Simulation summary

Task: estimate the HSE06 hybrid DFT result for CdAg2GeS4 in I-4 (remark: doubtful: it includes the strain energy of another functional's geometry).
Answer: formation energy -0.46 eV per atom

Q: What does PBEsol+D3(BJ) give for Bi4S4I3Cl in Cm (remark: doubtful: it includes the strain energy of another functional's geometry)?
A: The formation energy is -0.66 eV per atom.